First-principles data

[PET-OMAD-S+D3(BJ) (machine-learned potential)] SnGeO4 in Cmmm, neutral Li interstitial, 24-atom cell, from the pure elements: formation energy = -0.88 eV
[DFT-PBEsol] Ba2CuO2Br in R-3m, #166, neutral Ba vacancy, 24-atom host supercell, chemical potentials taken from the elemental phases: formation energy = 6.46 eV
[PBE+D3(BJ)] InGaAs2 (indium gallium arsenide) in P1, #1, neutral antisite In on the Ga sublattice (site 1 of 3), 24-atom host supercell, chemical potentials taken from the elemental phases (remark: doubtful: it includes the strain energy of another functional's geometry): formation energy = 0.43 eV
[DFT-r2SCAN] PdAuAg6 intermetallic in P4/mmm, #123, neutral antisite Ag on the Au sublattice, 32-atom host supercell, chemical potentials taken from the elemental phases: formation energy = 0.22 eV